First-principles data

PET-MAD-S 1.6 (machine-learned potential) run on TlAg2RbSe2 (space group C2/m, #12) finished: energy of formation = -0.57 eV/atom
r²SCAN run on Al3Pt4MgCa2 (space group P-4m2, #115) finished: energy of formation = -1.05 eV/atom
SevenNet-0 (machine-learned potential) run on Zn2Hg3Mg2Se7 (space group R3m, #160) finished: energy of formation = -0.63 eV/atom
RPA@r²SCAN run on InAuSb (space group I4mm, #107) finished: energy of formation = 0.07 eV/atom
rSCAN run on XeF3 (space group P2_1/c, #14) (remark: doubtful: it includes the strain energy of another functional's geometry) finished: energy of formation = -0.69 eV/atom
PET-OMat-S (machine-learned potential) run on CuIr4MnGe2 (space group P4/mmm, #123) (remark: not the ground state) finished: energy of formation = -0.13 eV/atom
PET-OMAD-S (machine-learned potential) run on Sn7Si2C3 (space group P3m1, #156) finished: energy of formation = 0.49 eV/atom
revTPSS run on BeAg2GeSe4 (space group Aem2) (remark: doubtful: it includes the strain energy of another functional's geometry) finished: energy of formation = -0.21 eV/atom
PBEsol run on NiHf2Si2 (space group C2/m, #12) finished: energy of formation = -0.94 eV/atom
HSE06 run on Ir2Mo3Nb4 (space group P-3m1, #164) (remark: doubtful: it includes the strain energy of another functional's geometry) finished: energy of formation = -0.27 eV/atom
PET-OMat-S (machine-learned potential) run on Zn5S2Se2Te (space group R3m) finished: energy of formation = -0.38 eV/atom
LDA run on Au2Cr (space group I4/mmm, #139) finished: energy of formation = 0.20 eV/atom